Calculated properties

Calculations on a Ga atom (bonded to 5 O; 3.41 Å from the defect) at interstitial H (charge -1; as H on metal; nearest metals Ga at 1.7 Å, In at 1.9 Å, In at 2.4 Å, Ga at 2.9 Å and Ga at 3.4 Å) in indium gallium oxide (amorphous, 1 In per 2 Ga) with LAK on r2SCAN geometries (remark: such values missed their lab check; a learned potential made the glass; usually not the lowest form at this charge) yield a quadrupole coupling C_Q of ⁷¹Ga of 17.1 MHz.
Calculations on a Ga atom (bonded to 4 O; 2.30 Å from the defect) at interstitial H (charge -1; as H on metal; nearest metals In at 1.7 Å, Ga at 2.3 Å, Ga at 2.7 Å, Ga at 2.9 Å and Ga at 3.0 Å) in indium gallium oxide (amorphous, 1 In per 5 Ga) with HSE06 on r2SCAN geometries (remark: such values missed their lab check; a learned potential made the glass; usually not the lowest form at this charge; includes a lasting rearrangement of the glass; the sign means little, as η is near 1) yield a quadrupole coupling C_Q of ⁷¹Ga of 23.4 MHz.
Calculations on a Ga atom (with a share of the trapped electrons; neighbours O at 1.86, 1.93 and 1.93 Å; nearest metal Ga at 2.46 Å; 1.7 Å from the defect) at an O vacancy with one H 2.1 Å away (charge -1; as H on metal; the missing O was bonded to 3 Ga; the metals nearest to the vacant site are Ga at 1.5 Å, Ga at 1.7 Å, Ga at 2.5 Å, Ga at 3.5 Å and Zn at 3.5 Å) in gallium zinc oxide (amorphous, 5 Ga per 1 Zn) with LAK on r2SCAN geometries (remark: such values missed their lab check; a learned potential made the glass; metals trap two of the electrons) yield a quadrupole coupling C_Q of ⁷¹Ga of -27.1 MHz and a field-gradient asymmetry η of 0.39.
Calculations on a Ga atom (bonded to 5 O; 3.74 Å from the defect) at an O vacancy (charge +2; the missing O was bonded to 4 Ga; nearest metals Ga at 2.1 Å, Ga at 2.2 Å, Ga at 2.3 Å, Ga at 2.5 Å and Ga at 3.4 Å) in amorphous Ga2O3 (a-Ga2O3) with r2SCAN (remark: such values missed their lab check; a learned potential made the glass) yield a quadrupole coupling C_Q of ⁷¹Ga of 16.2 MHz and a field-gradient asymmetry η of 0.57.
Calculations on a Ga atom (bonded to 4 O; 3.88 Å from the defect) at an O vacancy with one H 2.6 Å away (charge -1; as H on metal; the missing O was bonded to 3 In; the metals nearest to the vacant site are In at 1.5 Å, In at 2.0 Å, In at 2.3 Å, Ga at 3.1 Å and Zn at 3.2 Å) in amorphous 2:3:1 indium-gallium-zinc oxide with HSE06 on r2SCAN geometries (remark: such values missed their lab check; a learned potential made the glass; metals trap two of the electrons, and in HSE06 such forms are almost never as stable as charge +1) yield a quadrupole coupling C_Q of ⁷¹Ga of 16.9 MHz.
With LAK on r2SCAN geometries, we obtain for a Ga atom (neighbours O at 1.82, 1.86 and 1.94 Å; H at 1.66 Å; nearest metal In at 3.16 Å; 1.66 Å from the defect) at an O vacancy holding one H (charge +1; as H on metal; the missing O was bonded to 2 In and 1 Ga; nearest metals Ga at 1.9 Å, In at 2.1 Å, In at 2.4 Å, Ga at 3.0 Å and In at 3.1 Å) in indium gallium oxide (amorphous, 2 In per 1 Ga) (remark: such values missed their lab check; a learned potential made the glass) a quadrupole coupling C_Q of ⁷¹Ga of 24.1 MHz and a field-gradient asymmetry η of 0.61.
Calculations on a Ga atom (bonded to 4 O; 3.76 Å from the defect) at interstitial H (charge -1; as a hydroxyl; nearest metals Ga at 2.5 Å, In at 2.6 Å, Zn at 2.6 Å, Zn at 3.0 Å and In at 3.1 Å) in amorphous 3:2:1 indium-gallium-zinc oxide with HSE06 on r2SCAN geometries (remark: such values missed their lab check; a learned potential made the glass; it may ionize in a larger cell; metals trap two of the electrons, and in HSE06 such forms are almost never as stable as charge +1; includes a lasting rearrangement of the glass) yield a quadrupole coupling C_Q of ⁷¹Ga of 17.1 MHz.
With LAK on r2SCAN geometries, we obtain for a Ga atom (with a share of the trapped electrons; neighbours O at 1.90, 1.91 and 1.93 Å; nearest metal In at 2.68 Å; 3.85 Å from the defect) at interstitial H (charge -1; as a hydroxyl; nearest metals Ga at 2.5 Å, In at 2.7 Å, In at 2.8 Å, In at 3.2 Å and Ga at 3.2 Å) in amorphous 1:4:1 indium-gallium-zinc oxide (remark: such values missed their lab check; a learned potential made the glass; metals trap two of the electrons, and in HSE06 such forms are almost never as stable as charge +1) a quadrupole coupling C_Q of ⁷¹Ga of -21.9 MHz and a field-gradient asymmetry η of 0.25.